Computed values

formula  system  method  remark  energy required to desorb the volatile reaction product [eV]
bare β-Ga2O3(010) slab  etch step *Ga + *OH + HCl(g) → *Ga-Cl + H2O(g) (HCl turning OH into H2O; once the site has reacted with 1 HCl), cell area 1.37 nm²  rev-vdW-DF2//r2SCAN+rVV10  not checked against measurements; includes a rearrangement after desorption; the surface is metastable, as it has a lower form  1.24